| compound | space group | case | theory | remark | result |
|---|---|---|---|---|---|
| Rb2NaRuF6 | No. 225 | neutral F monovacancy, supercell size: 30 atoms, reference: pure elements | DFT (r2SCAN) | - | formation energy E_f 5.12 eV |
| rock-salt indium arsenide | - | substitutional Mo on the In site, sublattice concentration 1/16 | DFT (r2SCAN) | doubtful | near-Fermi-level density of states (DOS, window half-width ≈ 0.4 eV) 0.420 states/eV per atom |
| Na3Ba2CaSb2Bi | No. 38 | - | hybrid DFT (HSE06) | - | electron band mass 0.13 m_0 |
| LaY2ScO6 (010) | No. 8 | 7.4 Å slab | SevenNet-0 (machine-learned potential) | - | surface formation energy 0.91 J m-2 |